DFT results

At the DFT (r2SCAN) level, WMo (Fd-3m) shows an average Bader charge of W of -0.15 e and an average Bader charge of Mo of 0.15 e.

According to DFT (r2SCAN), EuGe(PO₄)₂ (C2/m) has an atomic volume of 12.2 Å^3/atom.

At the DFT (r2SCAN) level, Y₆MgPd₂ (Immm) shows a total magnetic moment per atom of 0.03 μ_B/atom.

At the r2SCAN+rVV10 level, CsYInTe₃ (P2₁/m) shows a worst-axis resistivity scaling figure of merit ρ0 × λ of 476 ×10⁻¹⁶ Ω m².

At the DFT (r2SCAN) level, recoil-free γ-ray resonance absorption by iron-57 in ThFe₄As₁₂ (Im-3) shows a chemical isomer shift of Fe relative to metallic α-iron of 0.22 mm/s, a quadrupolar splitting for Fe of 0.33 mm/s, an electric field gradient (EFG) Vzz at iron nuclei of 1.99 ×10²¹ V/m² and an electric field gradient asymmetry η at the iron nucleus of 0.00.

At the DFT (r2SCAN) level, LiZn(CO₃)(OH) (Pmn2₁) shows a G-modulus of 16.8 GPa, a Young's modulus of 46.2 GPa, a Poisson coefficient of 0.37, a density of 2.98 g cm⁻³, a bulk modulus under hydrostatic loading of 58.5 GPa and a universal anisotropy factor AU of 4.0.

At the r2SCAN+rVV10 level, La₅TeS₄ (Immm) shows a tellurium 5p band centre (filled states only, Fermi level at zero) of -4.06 eV, a 3p-projected electron count per S site in the occupied bands of 4.5 and a sulfur 3p band centre (filled states only, Fermi level at zero) of -4.60 eV.

According to DFT (r2SCAN), Nb₄Re (R-3m) has an unscreened free-electron (Drude) plasma energy of 6.27 eV, a minimum unscreened ħω_p over polarizations of 5.81 eV, a ħω of the lowest plasmon of 11.99 eV, a −ε1/ε2 at 633 nm of 0.16, a solar absorptance of an opaque sample of 33 % and a fraction of daylight transmitted by a 10-nm-thick film of 17 %.

At the r2SCAN+U level, Li₃Ni(AsO₄)(CO₃) (P2₁/m) shows an atomic volume of 10.4 Å^3/atom.

According to DFT (r2SCAN), filled skutterudite PrFe₄P₁₂ has a real part of the dielectric constant at a wavelength of 633 nm of 24 and an ε2 at 633 nm of 14.

At the DFT (r2SCAN) level, Nb₄FeGa (P4/mcc) shows a d(log moment)/d(log volume) of 2.39 and a bulk modulus under hydrostatic loading of 174 GPa.

At the DFT (r2SCAN) level, Ag₂S (Cmcm) shows an electric field gradient (EFG) Vzz at sulfur nuclei of -1.47 ×10²¹ V/m², an electric field gradient asymmetry η at the sulfur nucleus of 0.19, an absolute value of the nuclear quadrupole coupling constant of sulfur of 2.47 MHz and a highest ν_NQR(S) of 1.24 MHz.